formula, space group, functional, surface energy [J/m²]
α-P4S3(010) slab, -, r2SCAN+rVV10, 0.1
Pt2LaB(0001) slab, "P6222, No. 180", r²SCAN, 1.3
SnBeAsP(10-1) slab, "Cc, No. 9", r²SCAN, 0.9
SnCdAg2Se4(10-1) slab, "Pm, No. 6", r2SCAN+rVV10, 0.4